RPBE on rescaled r2SCAN geometries predicts that a free-standing 0.49 nm thick (100) film of Ni2Si (space group Pnma) (12 atomic layers, both faces Ni-terminated and cut 0.63 Å above the next Ni layer, 300 K, current along [001]) (remark: not checked against measurements) has a G_ball/W (ΔE_F = -0.2 eV) of 4.69 G₀/nm.
r2SCAN+rVV10 predicts that the reaction Si-N + HCl → Si-Cl + H-N of one molecule with one Si-N bond in hydrogenated a-SiCN containing 21 atom % H (Si46N32C26H28 supercell) (at one 1.71 Å bond picked for a low transition state and as typical, with the attacked Si bonded to 1 H and 3 N, and the leaving N to 1 H and 2 Si at angles of 92° and 131° to the bond) (remark: this method missed its lab check on reaction energies; the glass is a bond-switching model; this glass's gap and easiest reactions may be those of defects; the attacked bond doesn't fully break) has a reaction free energy (25 °C, 1 bar of each gas) of -0.59 eV, a reaction free energy (400 °C, 1 bar of each gas) of -0.02 eV and a reaction free energy (900 °C, 1 bar of each gas) of 0.72 eV.
HSE06 ΔSCF on r2SCAN geometries gives a Zn atom (neighbours O at 1.90, 2.00, 2.01 and 2.08 Å; nearest metal Ga at 2.79 Å; 2.09 Å from the defect) at an O vacancy (charge +2; the missing O was bonded to 1 In and 2 Zn; nearest metals Zn at 2.0 Å, In at 2.0 Å, Zn at 2.1 Å, Ga at 3.5 Å and In at 3.7 Å) in amorphous 1:2:1 indium-gallium-zinc oxide (remark: not checked against measurements; a learned potential made the glass; includes a lasting rearrangement of the glass; without the cell's charged background, about 0.2 eV higher per unit of positive charge) a Zn 2p core-level binding energy shift relative to the Zn average in the defect-free film of 0.95 eV.
HSE06 hybrid DFT gives Y on Zr's site next to Y on Zr's site in HfZrO4 (space group Pc) (polar orthorhombic phase, Hf and Zr in alternate (001) planes, charge -1, spin 1/2, about C1 symmetry, nucleus: Hf with 7 O at 2.05 to 2.21 Å, 2.17 Å from the atom with the most spin) (remark: this charge is never the stable one; the isotropic part lacks core polarization) a ¹⁷⁷Hf Fermi contact hyperfine interaction of -19.6 MHz and a dipolar ¹⁷⁷Hf hyperfine coupling constant T (A∥ = a_iso + 2T) of 0.66 MHz.
HSE06 on r2SCAN geometries gives a Zn atom (neighbours O at 1.92, 1.94, 1.99 and 2.05 Å; nearest metal Zn at 2.72 Å; 4.99 Å from the defect) at an O vacancy holding one H (charge 0; as H on metal; the missing O was bonded to 1 Ga and 3 Zn; nearest metals Ga at 1.7 Å, Zn at 2.0 Å, Zn at 2.8 Å, Zn at 3.1 Å and Ga at 3.5 Å) in amorphous GaZnO_x (Ga/Zn = 1/2) (remark: a learned potential made the glass; the structure isn't a minimum in HSE06; it may ionize in a larger cell; this form is never the stable one in HSE06) a s-channel spin population in the atom's projector augmented-wave sphere of 0.004 electrons, a n_p↑ − n_p↓ within the atomic PAW sphere of 0.001 electrons and a spin-up minus spin-down d occupation in the atom's PAW sphere of 0.001 electrons.
RPBE//r2SCAN+rVV10 gives the etch step (*Si)3SiCl + HF(g) → (*Si)2SiClF + *SiH (HF breaking the Si-Si back bond) on H-Si(111) surface with each top Si atom singly terminated (1.15 nm² surface cell) (remark: r2SCAN+rVV10 missed its lab check on barriers; other bonds change too) an energy barrier from the adsorbed reactants to the transition state of 2.19 eV, a TS energy relative to isolated reactants of 2.13 eV and a reverse barrier of 1.86 eV.
r2SCAN meta-GGA gives mode I cleavage on (0001) in hafnium boride HfB2 (space group P6/mmm, No. 191) (AlB2-type, cleaved between atomic layers 1.74 Å apart to give B- and Hf-terminated surfaces) (remark: r2SCAN probably overstates the clean faces' magnetism) a rigid decohesion energy at an opening of 1.05 Å of 4.356 J/m², a rigid decohesion energy at an opening of 1.4 Å of 5.759 J/m², a rigid decohesion energy at an opening of 1.9 Å of 7.128 J/m², a rigid decohesion energy at an opening of 2.6 Å of 8.006 J/m², a rigid decohesion energy at an opening of 3.6 Å of 8.359 J/m² and an unrelaxed cleavage energy at full separation of 8.477 J/m².
RPBE predicts that Cu substituting for Si at the coincidence interface of tetragonal MoSi2(110) with N-terminated TiN(111) (Γ = 1/0.71 atoms/nm², 4:9 interface supercell, twisted by 0.1°, TiN lattice strained 0.9% and 0.6%) (remark: the same calculation in r2SCAN missed its lab check; an idealized interface, with no sites tried inside the TiN; the fracture surfaces are metastable) has a Rice-Wang strengthening energy per solute atom (positive = strengthening, negative = embrittling), solute remaining on the MoSi2 surface of -0.53 eV.
DD-PBE0 on HSE06 geometries predicts that Hf on Ga's site in zinc-blende GaP (space group F-43m) (charge -1, spin 1, about C3v symmetry, nucleus: Ga with 4 P at 2.34 to 2.37 Å, 3.89 Å from the atom with the most spin, mean of 6 alike) has an atomic spin population (Voronoi partitioning) of 0.031 electrons.
HSE06 hybrid DFT predicts that Sc replacing Hf neighboring Ta replacing Hf (ScHf–TaHf) in hafnium oxide HfO2 (space group Pca2_1, No. 29) (charge +1, spin 1/2, about C1 symmetry, nucleus: Ta with 7 O at 1.89 to 2.21 Å, part of the defect, 3.48 Å from the atom with the most spin) (remark: the electron may be partly the host's own) has an atomic spin population (Voronoi partitioning) of -0.001 electrons and an atomic d spin population ρ_d (PAW sphere) of -0.001 electrons.
r2SCAN+rVV10 predicts that the etch step (*Ge)SiCl3 → *GeCl + SiCl2(g) (SiCl2 leaving) on H-Ge(111) surface with each top Ge atom singly terminated (1.25 nm² surface cell) (remark: its k-points omit Γ, so the gap may be too wide) has a calculated E_g of the thin slab before reaction, surface states included of 1.49 eV and a calculated electronic gap of the thin product slab (surface states included, no gas-phase products present) of 1.49 eV.
HSE06 hybrid DFT predicts that a substitutional Al dopant neighboring the C self-interstitial (Al_C–C_i) in C (space group Fd-3m, No. 227) (charge 0, spin 1/2, about C1 symmetry, nucleus: C with 4 C at 1.49 to 1.55 Å, 2.24 Å from the atom with the most spin) has a principal ¹³C hyperfine coupling constant of smallest magnitude of 29.7 MHz, an intermediate-magnitude principal value of the ¹³C hyperfine tensor of 30.3 MHz, a ¹³C hyperfine principal value A_zz (largest in magnitude) of 41.8 MHz and a part of the ¹³C hyperfine constant a_iso due to core-electron spin polarization of -3.08 MHz.
r2SCAN+rVV10 gives F-covered 4H-SiC(11-20) (bare starting surface, 29.8 F nm⁻²) (1.07 nm² surface cell) (remark: a rebuilt layer, which a real surface needn't reach; this method missed its lab check on level shifts) a ΔV_vac relative to the unmodified surface, referenced to the bulk-like potential in the slab interior of 0.97 eV.
r2SCAN meta-GGA predicts that interstitial O near the interface of HfO2 on Si(001) (7.8 Å into the Si from interface 2, the lower (001) face of Si against HfO2, bonded to 2 Si at charge 0, Fermi level at the VBM of Si, against O2 molecules) (remark: one site in one model; not converged with the cell's size; not checked against measurements) has a ΔH_f (q = 0) of -2.94 eV.
DD-PBE0 on HSE06 geometries predicts that Hf on Al's site next to Hf on Al's site in θ-Al2O3 (space group C2/m) (charge +1, spin 1/2, on the Al site with 6 O at a mean 1.93 Å and the Al site with 6 O at a mean 1.93 Å, about Cs symmetry, nucleus: Al with 4 O at 1.74 to 1.75 Å, 3.31 Å from the atom with the most spin) (remark: the isotropic part lacks core polarization) has an isotropic hyperfine parameter a for ²⁷Al of 10.5 MHz and a ²⁷Al anisotropic hyperfine constant b (A∥ = a + 2b) of 0.86 MHz.
r2SCAN meta-GGA gives an In atom (with a share of the trapped electrons; neighbours O at 2.12, 2.21, 2.26, 2.31 and 2.48 Å; nearest metal Ga at 2.77 Å; 2.0 Å from the defect) at an O vacancy (charge 0; the missing O was bonded to 2 In and 1 Ga; nearest metals Ga at 1.6 Å, In at 2.0 Å, In at 2.6 Å, In at 3.1 Å and In at 3.4 Å) in amorphous In-Ga oxide (In:Ga = 2:1) (remark: such values missed their lab check, which had only other elements; a learned potential made the glass; the sign means little, as η is near 1) a C_Q (e²qQ/h) of ¹¹⁵In of 54 MHz and a quadrupolar asymmetry of 0.97.
RPBE on r2SCAN geometries gives Cd in solid solution in niobium nitride NbN (space group P-6m2, No. 187) (element-rich limits at μ_i = μ_i(pure element) or where a vacancy formation energy reaches zero, other compounds neglected) (remark: not checked against measurements; a structure wasn't relaxed in its final electronic state; a lower, disordered structure isn't counted; this route is in doubt) a Q_int (equilibrium, Nb-rich, from the most stable site) of 10.36 eV and a Q_int (equilibrium, N-rich, from the most stable site) of 12.27 eV.
harmonic transition-state theory on optB88-vdW//rev-vdW-DF2 predicts that SiH3Cl* → SiH3* + Cl* on NbSi2(10-12), Si-terminated, 7.8 CH3 nm⁻² precoverage (surface cell area 1.53 nm²) (remark: the same calculation in rev-vdW-DF2 missed its lab check on clean surfaces' barriers; the surface itself rearranges; the layer rearranges into a higher form than its reference, and a lower one may exist; the barrier may be too high, as the path starts above the reactants' lowest state; may include a further rebuilding of the surface; the barrier may be too low, as DFT didn't follow the whole path) has a log10 of the rate constant of the forward reaction in s⁻¹ at 200 °C of 4.6, a log10 of the rate constant of the forward reaction in s⁻¹ at 300 °C of 6.0, a log10 of the rate constant of the forward reaction in s⁻¹ at 400 °C of 7.0 and a log10 of the backward rate constant in site⁻¹ s⁻¹ at 300 °C and unit coverages of 1.3.
PBEsol ΔSCF on r2SCAN+rVV10 geometries predicts that an N atom (in C8H20N2OTa; bonded to C and Ta) of the adsorbed product of the step O-Ta(NtBu)(NEt2)2* + H2O → O-Ta(NtBu)(NEt2)(OH)* + HNEt2 (earlier: Ta(NtBu)(NEt2)3 binds at O-H and loses NEt2 as HNEt2) on amorphous Ta2O5 surface with OH at an areal density of 4.7 nm⁻² (adsorbed at a surface density of 0.79 × 10¹⁴ per cm²) (remark: not checked against measurements; one small patch, and a learned potential made the glass; the surface is metastable, as it has a lower form; the product may have lower forms) has a core-level N 1s binding-energy shift (relative to N bonded to C and Ta in gaseous Ta(NtBu)(NEt2)3) of 0.00 eV.
PBEsol ΔSCF on r2SCAN+rVV10 geometries predicts that a Cl atom (bonded to Si; Cl-Si 2.03 Å) of intact adsorbed Si2Cl6 on clean GaN(10-10) (adsorbed at a surface density of 1.01 × 10¹⁴ per cm²) (remark: not checked against measurements; partly dissociated, with a bond stretched by over 18%; at best metastable, as a reacted form is lower) has a Cl 2p3/2 core-level shift (CLS) from the line of Cl bound to Si in gas-phase Si2Cl6 of -1.19 eV.
r2SCAN meta-GGA predicts that the cobalt silicide CoSi2 (space group Fm-3m, No. 225) (fluorite structure, (110)[001] shear, other stress components relaxed) has a relative volume change at 1.4% shear strain of 0.0 %, a relative volume change at 3.5% shear strain of 0.0 %, a relative volume change at 7% shear strain of 0.1 % and a relative volume change at 10.5% shear strain of 0.2 %.
LAK on r2SCAN geometries gives InAlP2 (P-4m2) with 3.12% of the P sites occupied by Se (6.8×10²⁰ cm⁻³) (chemically ordered alloy, periodic neutral impurities, r2SCAN lattice of the undoped host, spin-orbit coupling neglected) (remark: the same calculation in HSE06 missed its lab check) an electron optical mass (pristine host, rigid-band model, same carrier concentration) of 0.462 m_e and an unscreened plasma frequency ħω_p (rigid-band model of the undoped host, same electron density) of 1.43 eV.
rev-vdW-DF2//r2SCAN+rVV10 gives the reaction O-Sb(OEt)2* + Sb(SiMe3)3 → O-Sb(OEt)(Sb(SiMe3)2)* + SiMe3(OEt) (ligand swap with a co-reactant; following O-H* + Sb(OEt)3 → O-Sb(OEt)2* + EtOH; the grafted Sb is bonded to one O of the surface) on α-cristobalite SiO2(101) with 4.9 single Si-OH groups per nm² (1.63 nm² surface cell) (remark: not checked against measurements; includes a rearrangement after desorption) an overall energy barrier including desorption (largest rise from any state to a later one) of 1.20 eV.
r2SCAN meta-GGA predicts that an In atom (neighbours O at 2.04, 2.08, 2.15, 2.17 and 2.19 Å; nearest metal Ga at 2.99 Å; 4.38 Å from the defect) at an O vacancy with one H 3.5 Å away (charge 0; as H on metal; the missing O was bonded to 2 In, 1 Ga and 1 Zn; the metals nearest to the vacant site are Zn at 1.9 Å, In at 1.9 Å, Zn at 2.7 Å, In at 2.7 Å and In at 3.5 Å) in amorphous 4:1:1 indium-gallium-zinc oxide (remark: a learned potential made the glass; it may ionize in a larger cell; this form is never the stable one in HSE06) has a s-channel spin population in the atom's projector augmented-wave sphere of 0.002 electrons, a n_p↑ − n_p↓ within the atomic PAW sphere of 0.001 electrons and a spin-up minus spin-down d occupation in the atom's PAW sphere of 0.000 electrons.
harmonic transition-state theory on r2SCAN+rVV10//rev-vdW-DF2 gives TiI4(ads) → TiI3(ads) + I(ads) on C54 TiSi2(111) (Si termination, N(CH3)2 precoverage 3.7 nm⁻²) (surface cell area 1.36 nm²) (remark: the same calculation in rev-vdW-DF2 missed its lab check on clean surfaces' barriers; the surface itself rearranges; the layer rearranges into a higher form than its reference, and a lower one may exist; may be too fast, as any rise to the separated fragments isn't counted) a log10 of the rate constant of the forward reaction in s⁻¹ at 200 °C of -4.7, a log10 of the rate constant of the forward reaction in s⁻¹ at 300 °C of -1.8, a log10 of the rate constant of the forward reaction in s⁻¹ at 400 °C of 0.2 and a log10 of the probability of reaction per impinging gas molecule at 300 °C, provided the layer does not block it of -11.2.
PBEsol ΔSCF on r2SCAN+rVV10 geometries gives an Al atom (bonded to 3 C, and to O of the surface) of intact adsorbed AlMe3 on AlN(10-10), with one OH on each top Al and one H on each top N (coverage 1.08 per nm²) (remark: not checked against measurements; the surface is metastable, as it has a lower form) an E_B(Al 2p3/2) − E_B(Al 2p3/2, Al bonded to 3 C in gaseous AlMe3) of -2.53 eV.
r2SCAN ΔSCF on r2SCAN+rVV10 geometries predicts that a Zr atom (in Cl3Zr; bonded to 3 Cl, and to N of the surface) of the adsorbed product of the step ZrCl4 → ZrCl3* + Cl* on clean TiN(100) (adsorbed at a surface density of 0.86 × 10¹⁴ per cm²) (remark: not checked against measurements; the product may have lower forms; less sure for a transition metal in a compound) has a XPS chemical shift of Zr 3d5/2 vs. Zr bonded to 4 Cl in ZrCl4(g) (adsorbate-free surface work function added) of -6.32 eV, a Zr 3d5/2 binding-energy shift excluding final-state relaxation, with the pre-adsorption surface work function added (reference: Zr bonded to 4 Cl in gas-phase ZrCl4) of -2.65 eV and a final-state (FS) term of the Zr 3d5/2 CLS (ref. Zr bound to 4 Cl in ZrCl4 gas, adsorbate-free surface WF added) of -3.67 eV.
rev-vdW-DF2 gives the reaction Cu(P(CH3)3)(Cp)* → Cu(cyclo[CCHCHCHCH])(P(CH3)3)* + H* on Al-terminated θ-CuAl2(001) precovered with 2.7 CH3CH(CH2)CH3 per nm² (1.83 nm² cell) (remark: the barrier may be far too high, as the path may not begin at the reactant's lowest pose; the surface itself rearranges; the search may have missed a lower arrangement of the layer) a stretched C-H bond length in the TS geometry (bond breaking) of 1.55 Å, an imaginary frequency of the transition state (magnitude, rigid slab) of 1211 cm^-1, a q_ads(TS), net Bader charge of -1.57 e and a ZPE difference between transition state and initial state of -0.17 eV.
r2SCAN meta-GGA predicts that an In atom (bonded to 5 O; 2.12 Å from the defect) at an O vacancy (charge +2; the missing O was bonded to 2 In and 1 Zn; nearest metals In at 2.1 Å, Zn at 2.2 Å, In at 2.3 Å, Zn at 2.6 Å and Zn at 3.2 Å) in amorphous In-Zn oxide (In:Zn = 1:2) (remark: such values missed their lab check, which had only other elements; a learned potential made the glass; the sign means little, as η is near 1) has a C_Q (e²qQ/h) of ¹¹⁵In of 251 MHz and a quadrupolar asymmetry of 0.96.
ωB97M-V/SMD//B3LYP-D4 gives Hf-O bond breaking by H3PO4(aq) in HfO2 modeled as a Hf(OH)F2-OHf(OH)3 cluster (3 further explicit waters, etchant at 1 mol/L, a second alternative to the lowest path found, a path on which the metal first binds the new group) (remark: this method missed its lab check; rough, as a constrained structure stands in for a saddle; the metal has fewer neighbors than in many solids, so may react far more easily than its film; the metal may hold too few waters; ωB97M-V's barriers on metals are below measured ones; forms with a further bridge, which can be much lower, were left out) a Gibbs energy of activation at 25 °C taken as the largest increase from the reactants or any preceding minimum of 56.5 kJ/mol.
rev-vdW-DF2 predicts that the Al(N(CH3)2)(C2H5)2 adsorbate on the Al-terminated ZrAl3(110) surface (D0₂₃ structure) (remark: some starts fell apart, so it may be short-lived) has a d(Al–N) in the adsorbate of 2.02 Å and a d(C–N) in the adsorbate of 1.48 Å.
r2SCAN+rVV10 gives a single Mg adatom at an A step (with a square microfacet) of Cu(111) a nearest-neighbor Cu distance at the step foot of 2.56 Å, a Bader charge at the foot of the step of 1.32 e and an absolute value of the Hirshfeld magnetic moment at the step's foot of 0.00 μ_B.